DFT results

O4 Ti1 W1 (space group P$\bar{4}$2$_1$m), neutral V$_{\mathrm{W}}$, 24-atom supercell by LAK -> electronic density of states near the Fermi level (within about 0.4 eV) 0.186 states/eV per atom
Mo2 S8 Ta1 Ti1 (space group Pmm2), neutral V$_{\mathrm{Mo}}$ (site 2 of 2), 24-atom supercell by PBE+D3(BJ) -> electronic density of states near the Fermi level (within about 0.4 eV) 0.536 states/eV per atom
Ta2Si (space group Ibam), Nb substituting for Ta, under -1% of biaxial strain in the (100) plane, 25% Nb by LDA -> electronic density of states near the Fermi level (within about 0.4 eV) 0.615 states/eV per atom
HfNbTa4Si12 (space group I222) by r2SCAN -> electronic density of states near the Fermi level (within about 0.4 eV) 0.265 states/eV per atom, ΔE$_{mix}$ vs. C222 HfTa$_2$Si$_6$ and C222 NbTa$_2$Si$_6$ 0.808 meV/atom
Ni1 Pt7 (space group Fmmm), closely spaced dopants by PBEsol -> electronic density of states near the Fermi level (within about 0.4 eV) 1.558 states/eV per atom, spin polarisation in the vicinity of the Fermi level -12.95 %, total magnetic moment per cell 3.839 μB, max. atomic spin moment m$_s$ 0.673 μB
Nb1 Se4 W1 (space group P$\bar{6}$m2), neutral V$_{\mathrm{Se}}$ (next to 3 Nb), 24-atom supercell by GFN1-xTB (tight binding) (remark: doubtful: it relaxed to a cell whose proportions differ from the given one's by over 8%) -> electronic density of states near the Fermi level (within about 0.4 eV) 0.473 states/eV per atom
TiSnS2Se2 (space group P3m1) by PBE+D3(BJ) -> electronic density of states near the Fermi level (within about 0.4 eV) 0.173 states/eV per atom, isotropic shear modulus μ (Hill approximation) 22.41 GPa, Hill-averaged Young's modulus 56.05 GPa, elastic stiffness coefficient c$_{11}$ 119.1 GPa, elastic stiffness coefficient c$_{12}$ 29.83 GPa, elastic stiffness coefficient c$_{13}$ 13.03 GPa
GeSi3C3Sn (space group R3m), neutral Si vacancy (site 3 of 3), 32-atom cell by r2SCAN -> electronic density of states near the Fermi level (within about 0.4 eV) 0.137 states/eV per atom
B2 Nb1 (space group Cmmm) by PBE -> electronic density of states near the Fermi level (within about 0.4 eV) 0.339 states/eV per atom, polarization-averaged intraband plasma energy 8.391 eV, orientation-averaged ρλ product 6.088 10⁻¹⁶ Ω m²
Al2 Cu1 Ir1 (space group P6$_3$mc) by PBEsol -> electronic density of states near the Fermi level (within about 0.4 eV) 0.411 states/eV per atom
Nb1 Si4 W1 (space group Cmmm) by optB88-vdW -> electronic density of states near the Fermi level (within about 0.4 eV) 0.272 states/eV per atom
Al6 Ti1 W1 (space group C2/m), neutral V$_{\mathrm{Al}}$ (next to 8 Al, 3 Ti and 1 W), 24-atom supercell by r2SCAN -> electronic density of states near the Fermi level (within about 0.4 eV) 0.358 states/eV per atom
S2 Se1 Sn2 Te1 (space group P3m1), neutral H$_{\mathrm{i}}$, 36-atom supercell by PBE+D3(BJ) -> electronic density of states near the Fermi level (within about 0.4 eV) 0.283 states/eV per atom
C1 Mo3 N3 Ti1 (space group P3m1), O$_{\mathrm{C}}$, substituted fraction x = 1/4 by PBEsol -> electronic density of states near the Fermi level (within about 0.4 eV) 0.364 states/eV per atom
Hf2 Si8 Ti1 Zr1 (space group Pm), neutral Zr$_{\mathrm{Hf}}$ (site 2 of 2), 24-atom supercell by PBE -> electronic density of states near the Fermi level (within about 0.4 eV) 0.250 states/eV per atom
C1 Ge6 Si1 (space group P3m1) by PBE -> electronic density of states near the Fermi level (within about 0.4 eV) 0.099 states/eV per atom
C3 Ta3 Ti1 (space group R3m), P$_{\mathrm{C}}$ (site 1 of 3), 4.76% P-doped by r2SCAN -> electronic density of states near the Fermi level (within about 0.4 eV) 0.392 states/eV per atom
C2 Hf5 N4 Nb1 (space group P$\bar{3}$m1), Zr$_{\mathrm{Hf}}$ (site 1 of 3), 6.67% Zr-doped by PBEsol -> electronic density of states near the Fermi level (within about 0.4 eV) 0.269 states/eV per atom
WMo2ReSe8 (space group Pmm2), neutral Re-on-Mo antisite (site 1 of 2), 24-atom cell by PBE+D3(BJ) -> electronic density of states near the Fermi level (within about 0.4 eV) 0.344 states/eV per atom
Al8 Mn4 Zr1 (space group I4/mmm) by PBEsol -> electronic density of states near the Fermi level (within about 0.4 eV) 0.658 states/eV per atom
Al4 Cu1 Pt3 (space group R3), neutral V$_{\mathrm{Al}}$ (next to 2 Cu and 5 Pt), 32-atom supercell by PBEsol (remark: doubtful) -> electronic density of states near the Fermi level (within about 0.4 eV) 0.166 states/eV per atom
Cl8 Cu1 Fe1 Li4 (space group C2/m) by PBE -> electronic density of states near the Fermi level (within about 0.4 eV) 0.291 states/eV per atom, spin polarisation in the vicinity of the Fermi level -47.56 %, max. atomic spin moment m$_s$ 3.813 μB
Cu2 Li1 P2 (space group I4/mmm), neutral P$_{\mathrm{Li}}$, 25-atom supercell by vdW-DF-C09 -> electronic density of states near the Fermi level (within about 0.4 eV) 0.251 states/eV per atom
Hf2 N5 Ti3 (space group R$\bar{3}$m), C$_{\mathrm{N}}$ (next to 3 Hf and 3 Ti), 20% C-doped by optB88-vdW -> electronic density of states near the Fermi level (within about 0.4 eV) 0.352 states/eV per atom
Ge2 In1 Sc1 Te5 (space group P3m1) by LDA -> electronic density of states near the Fermi level (within about 0.4 eV) 0.283 states/eV per atom
MoPt2-type VNi$_2$, neutral vanadium antisite on the Ni site, 27-atom supercell by LDA -> electronic density of states near the Fermi level (within about 0.4 eV) 0.962 states/eV per atom
palladosilicide (Pd$_2$Si), Ga$_{\mathrm{Si}}$ (site 2 of 2), 16.7% Ga-doped by PBEsol -> electronic density of states near the Fermi level (within about 0.4 eV) 0.292 states/eV per atom
C1 Ge1 Si2 (space group P3m1), Bi$_{\mathrm{Ge}}$, substituted fraction x = 1/9 by LDA -> electronic density of states near the Fermi level (within about 0.4 eV) 0.244 states/eV per atom
MoNbSe4 (space group P-6m2) by LDA -> electronic density of states near the Fermi level (within about 0.4 eV) 0.399 states/eV per atom
cubic Mg$_2$Sn, neutral Mg$_{\mathrm{i}}$, 24-atom supercell by PBE -> electronic density of states near the Fermi level (within about 0.4 eV) 0.195 states/eV per atom
Cl3 Zr1 (space group P6$_3$/mcm), neutral O$_{\mathrm{i}}$, 24-atom supercell by LDA (remark: doubtful: the average over energy may be far from the value at the Fermi level itself, and can even change the other way) -> electronic density of states near the Fermi level (within about 0.4 eV) 0.116 states/eV per atom
Mo1 Te4 Ti1 (space group P$\bar{6}$m2), neutral O$_{\mathrm{i}}$, 24-atom supercell by optB88-vdW -> electronic density of states near the Fermi level (within about 0.4 eV) 0.495 states/eV per atom